According to rev-vdW-DF2, decomposition of adsorbed CHNH to adsorbed CH and adsorbed NH on Al/Co-terminated CoAl(110) (remark: this method missed its lab check) has an activation energy from the adsorbed reactant of 0.91 eV.

At the optB86b-vdW level, a stack of MoSe2, MoSe2 and WSe2 (bottom to top) in AbA BcB CaC stacking (stacking notation starts at the bottom, capitals mark anions, common in-plane lattice imposed on the layers) (remark: not checked against measurements) shows an interlayer distance between the facing atomic planes of layers 1 and 2 from the bottom of 3.167 angstrom and an interlayer distance between the facing atomic planes of layers 2 and 3 from the bottom of 3.186 angstrom.

At the rev-vdW-DF2 level, the elementary step SiF2I2* + * → SiFI2* + F* on tetragonal WSi2(112) with Si termination (remark: this method missed its lab check; a lower path, on which other bonds change too, may exist) shows an activation energy from the adsorbed reactant of 0.74 eV and a transition-state energy referenced to the vapor-phase reactant of 0.18 eV.

At the rev-vdW-DF2 level, the band of the bend of OH bonded to two Ga (the 3rd highest in wavenumber of 6 such; 2 modes per cell) on hydroxylated β-Ga2O3(010), with 5.8 terminal OH and 5.8 bridging OH per nm² (1.4 nm² cell) (remark: not checked against measurements) shows an infrared intensity per cell for polarization perpendicular to the surface of 21 km/mol.

At the HSE06 on r2SCAN geometries level, a Ga atom (bonded to 5 O; 3.16 Å from the defect) at interstitial H (charge +1; as a hydroxyl; nearest metals Ga at 2.4 Å, Ga at 2.4 Å, In at 2.9 Å, In at 3.1 Å and Ga at 3.1 Å) in amorphous oxide with a metal composition of In:Ga:Zn = 2:2:1 (remark: such values missed their lab check; a learned potential made the glass) shows a C_Q(⁷¹Ga) of 9.2 MHz.

According to binary-encounter-Bethe (BEB) theory on Hartree-Fock orbitals with an ωB97M-V threshold, gaseous TeMe(SiH3) (name: methyl(silyl)tellurium) (remark: not checked against measurements) has a maximum of the total ionization cross section σ_ion(E) for electron collisions of 12.8 Å² and an electron energy at the ionization cross section maximum of 58 eV.

According to PBEsol, hexagonal Co in P63/mmc, #194 ([10-10] compression with full transverse and shear relaxation) has a magnetic moment of the 2-atom cell under a compressive strain of 8.4% of 3.19 Bohr magnetons, a magnetic moment of the 2-atom cell under a compressive strain of 9% of 3.21 Bohr magnetons, a magnetic moment of the 2-atom cell under a compressive strain of 9.2% of 3.22 Bohr magnetons, a magnetic moment of the 2-atom cell under a compressive strain of 9.5% of 3.23 Bohr magnetons and a magnetic moment of the 2-atom cell under a compressive strain of 10% of 3.29 Bohr magnetons.

At the r2SCAN level, Ge on Ga's site in ZnInGaO4 in R3m shows a net atomic charge of Ge from Bader analysis, defect charge state +1 of 2.49 e.

At the rev-vdW-DF2//r2SCAN+rVV10 level, trimethyl(pyrrolidino)silane adsorbed on bare α-MoO3(010) (molecular adsorption, coverage 0.77 nm⁻²) (remark: not checked against measurements; the gap nearly closes, so it's sensitive to the cell and method; at best metastable, as a reacted form is lower in r2SCAN+rVV10) shows an E_ads (negative for stable adsorption) of -0.90 eV.

At the r2SCAN+rVV10 level, a surface O atom (bonded to H and Si, and to Al of the adsorbate; 0.1 Å above the adsorbate-free surface's top heavy atom) beside intact adsorbed Al(NMe2)3 on silanol-terminated SiO2 (α-cristobalite, (101) face) with 4.9 single ≡Si–OH sites per nm² (adsorbed at an areal density of 0.61/nm²) (remark: at best metastable, as a reacted form is lower) shows a d(O–H) of 0.97 angstrom, a d(O–Si) of 1.68 angstrom and an O–Al bond length to the adsorbate of 1.93 angstrom.

At the r2SCAN+rVV10 level, a ferroelectric o-phase (Pca21) Hf0.5Zr0.5O2 (001) layer between two grounded Ti-terminated TiN (111) contacts (8 cation planes thick, ordered alloy, rock-salt TiN strained to fit the film, abrupt single-domain model, polarization counted from cubic fluorite, with 1/2 O added for each outermost cation at its top interface, polarized away from the top interface, planes counted from the interface that the polarization points away from) (remark: not checked against measurements; the film became distorted at an interface) shows a polar cation–anion offset (out of plane, cation plane no. 1) of 0.23 angstrom, a polar cation–anion offset (out of plane, cation plane no. 2) of 0.26 angstrom, a polar cation–anion offset (out of plane, cation plane no. 3) of 0.27 angstrom, a polar cation–anion offset (out of plane, cation plane no. 4) of 0.27 angstrom, a polar cation–anion offset (out of plane, cation plane no. 5) of 0.27 angstrom and a polar cation–anion offset (out of plane, cation plane no. 6) of 0.27 angstrom.

At the HSE06 on r2SCAN geometries level, a Ga atom (bonded to 4 O; 3.69 Å from the defect) at interstitial H (charge +1; as a hydroxyl; nearest metals Zn at 2.3 Å, Zn at 2.6 Å, Zn at 2.6 Å, In at 2.7 Å and In at 2.8 Å) in amorphous oxide with a metal composition of In:Ga:Zn = 1:1:2 (remark: such values missed their lab check; a learned potential made the glass) shows a C_Q(⁷¹Ga) of 13.7 MHz.

At the r2SCAN level, wurtzite GaN with B on 16.7% of the cation sites (stress-free, one quasi-random Ga40B8N48 cell) (remark: not checked against measurements) shows a stiffened longitudinal acoustic velocity along c of 8.20 km/s.

According to HSE06 + transition-state theory with r2SCAN prefactors, missing oxygen atom in amorphous In-Ga-Zn oxide with In, Ga and Zn in the atomic ratio 4:2:3 (168-atom supercell, sample 2) (remark: a learned potential made the glass; not checked against measurements) has a log10 D_eff [cm²/s] (T = 100 °C, EF = CBM, trapping at q = 0) of -17.0, a log10 D_eff [cm²/s] (T = 200 °C, EF = CBM, trapping at q = 0) of -13.6, a log10 D_eff [cm²/s] (T = 300 °C, EF = CBM, trapping at q = 0) of -11.4 and a log10 D_eff [cm²/s] (T = 400 °C, EF = CBM, trapping at q = 0) of -9.9.

According to HISS, an interstitial N2 molecule in amorphous In-Ga-Zn oxide (In:Ga:Zn = 5:1:3) (Fermi level at the conduction band minimum, against N2 gas) (remark: a learned potential made the glass; not checked against measurements; without dispersion) has a formation energy SD over void-adjacent sites (net charge 0) of 0.57 eV.

According to ωB97X-D3(BJ), the product complex of the gas-phase reaction Al(CH3CH(CH3)O)(CH3)2 + B(OH)(OSiH3)2 → Al(OB(OSiH3)2)(CH3)2 + CH3CH(CH3)OH (singlet; second reactant: a molecular model of boron's hydroxyl; surface modeled: silica) has a r_H–O (bond formed during the reaction) of 0.99 angstrom and a hydrogen-oxygen bond order from Mayer analysis for the bond that the reaction forms of 0.88.

At the r2SCAN on HSE06 geometries level, the Vac_C–Vac_C pair in 3C-SiC (3C polytype, charge +1, spin 1/2, about Cs symmetry, nucleus: Si with 3 C at 1.87 to 1.91 Å and 1 Si at 2.63 Å, with the most spin, mean of 2 alike) (remark: the isotropic part lacks core polarization) shows a ²⁹Si a_iso of -235 MHz and a b(²⁹Si) (A∥ = a + 2b) of -29.0 MHz.

At the RPBE//r2SCAN+rVV10 level, the etch step (*Si)3Si(CH3) + H2O(g) + H2O(g) → (*Si)3Si(OH) + CH4(g) + H2O(g) (H2O replacing CH3, with a second H2O as the proton's relay) on Si(111), with one CH3 on each top Si atom (1.15 nm² cell) (remark: r2SCAN+rVV10 missed its lab check on barriers) shows an activation energy Ea with respect to the adsorbed reactant state of 4.06 eV, an E(TS) − E(separated reactants) of 3.97 eV and a reverse activation energy relative to the adsorbed products of 4.97 eV.

According to DLPNO-CCSD(T)/CBS//B3LYP-D4 plus ωB97M-V/SMD solvation, the aqueous cleavage of the B-N bond of B(NH2)(OH)-NHB(NH2)2 (a cluster model of boron nitride) by F⁻ (3 further explicit waters, etchant at 1 mol/L, associative path) (remark: this method missed its lab check) has a Gibbs energy of activation at 25 °C taken as the largest increase from the reactants or any preceding minimum of 100.6 kJ/mol and a decadic logarithm of the Eyring–Polanyi rate per bond in s⁻¹ at 25 °C with etchant at 1 mol dm⁻³ of -4.8.

At the r2SCAN with HSE06 band edges level, interstitial C in α-Al2O3 in R-3c (remark: a lower state may be missing; such peaks were too low in GaN) shows a PL peak position for radiative hole capture by the 0 charge state of 2.47 eV.

According to r2SCAN, a Zn atom (bonded to 4 O; 3.65 Å from the defect) at an O vacancy holding one H (charge +1; as H on metal; the missing O was bonded to 2 Ga and 2 Zn; nearest metals Zn at 1.8 Å, Zn at 2.0 Å, Ga at 2.5 Å, Zn at 3.0 Å and Ga at 3.0 Å) in amorphous Ga-Zn-O with Ga:Zn = 1:1 (remark: such values missed their lab check; a learned potential made the glass) has a ⁶⁷Zn quadrupole coupling constant (C_Q) of -20.5 MHz and a η (EFG) of 0.51.

According to ωB97M-V/C-PCM//B3LYP-D4, the aqueous cleavage of the Si-O bond of SiF3-OSiH3 (a cluster model of SiO2) by HO2⁻ (keeping its O-O bond) (3 further explicit waters, etchant at 1 mol/L, associative path) (remark: this method missed its lab check; no saddle was found, so a constrained structure stands in for it; in ωB97M-V/SMD it lies below a neighboring minimum, so is no barrier from that side) has a G(TS1) − G(separated reactants) for Si–O formation at 25 °C of 20.9 kJ/mol.

According to transition-state theory on rev-vdW-DF2//r2SCAN+rVV10, the reaction HfCp(NMe2)3 → Hf(C5H5)(NMe2)2* + NMe2* (HfCp(NMe2)3 = (cyclopentadienyl)tris(dimethylamido)hafnium) on amorphous WO3 with 4.1 OH per nm² (a model of tungsten's native oxide) (1.46 nm² cell, gas at 10 Pa) (remark: this method missed its lab check on sticking probabilities; one patch of a glass that a learned potential made; with estimated vibrations) has a log10 of the rate constant from the adsorbed state in s⁻¹ at 250 °C of 10.8.

According to r2SCAN + one-dimensional multiphonon theory with HSE06 coupling, Ti on Ga's site in zinc-blende GaAs in F-43m (net spin 1 μB at charge 0 and 2 μB at charge -1) (remark: one charge would lose its carrier to a band; such values missed their lab check badly, and real capture can be far faster) has a direct multiphonon-emission cross section for conduction-band electron capture at 300 K, q = 0 of 5.2e-18 cm².

According to r2SCAN, a Zn atom (bonded to 5 O; to 4 O without the defect; 3.98 Å from the defect) at an O vacancy (charge +2; the missing O was bonded to 1 In and 3 Zn; nearest metals In at 2.1 Å, Zn at 2.3 Å, Zn at 2.7 Å, Zn at 3.1 Å and Zn at 3.2 Å) in amorphous In-Zn-O with In:Zn = 1:3 (remark: not checked against measurements; a learned potential made the glass; without the cell's charged background, about 0.2 eV higher per unit of positive charge; with the core hole its sign may differ) has a Zn 1s BE shift (initial state only) vs. mean Zn BE of the defect-free film of 0.26 eV and a defect-induced initial-state shift in the Zn 1s binding energy of the same atom of 0.52 eV.

According to r2SCAN+SOC + Boltzmann transport, hexagonal NiSb (remark: the same calculation in r2SCAN missed its lab check) has a ρa(373 K), phonon-limited of 10.3 μΩ cm, a ρc(373 K), phonon-limited of 13.3 μΩ cm and an orientationally averaged phonon-limited resistivity at 373 K of 11.1 μΩ cm.

At the HSE06 + transition-state theory with a kT/h prefactor level, a near-interface N dangling bond back-bonded to three Ga for SiO2 on polar Al0.25Ga0.75N faces (0.9 Å into the Al0.25Ga0.75N from interface 2, the N face, (000-1), of Al0.25Ga0.75N against SiO2, total charge +1, reaction: N-H + H on an anion → bare N + H2) (remark: one path at one site in one model; a lower spin state wasn't relaxed; not checked against measurements) shows a log₁₀ of the forward reaction rate (s⁻¹) including zero-point energy at 125 °C of -61.6 and a log₁₀ of the forward reaction rate (s⁻¹) including zero-point energy at 400 °C of -30.9.

At the harmonic transition-state theory on optB88-vdW//rev-vdW-DF2 level, the decomposition of surface-bound SiF2 to surface-bound SiF and fluorine adatom on Mo(321) (remark: the same calculation in rev-vdW-DF2 missed its lab check on barriers) shows a log10 of the forward rate constant in s⁻¹ at 200 °C of 11.0, a log10 of the forward rate constant in s⁻¹ at 300 °C of 11.3, a log10 of the forward rate constant in s⁻¹ at 400 °C of 11.6, a log10(k_rev/s⁻¹) at 300 °C, per site at unit coverages of 3.7 and a log10 of the reaction probability per gas-surface collision at 300 °C of 0.0.

According to ωB97M-V//ωB97X-D3(BJ), gaseous AlH2(iBu) (name: dihydrido(isobutyl)aluminium) has a vertical ionization potential of 9.66 eV and an adiabatic ionization energy of 8.64 eV.

According to RPBE//rev-vdW-DF2, the surface reaction CH3C(ads) + O(ads) → CH2C(ads) + OH(ads) on Ni(111) (remark: not checked against measurements) has an energy change of the surface reaction, each species adsorbed on its own of 0.61 eV.

At the r2SCAN level, Sc_C in diamond (C) (charge-state-specific ground-state geometry) shows an acceptor ionization energy (0/-1) of 1.61 eV, a dε(0/-1)/dP, referenced to the VBM of 4 meV/GPa and a pressure coefficient of the (0/-1) transition level relative to the conduction band, as depth below the CBM of 1 meV/GPa.

According to PBEsol, HfO2 in the monoclinic P21/c phase (coherent with the (111) plane of the polar phase at +1% biaxial strain, in its own most stable orientation) (remark: not checked against measurements) has a shortest lattice parameter of the pseudocubic cell of 4.904 angstrom, an intermediate pseudocubic lattice parameter of 5.063 angstrom and a pseudocubic long-axis length of 5.281 angstrom.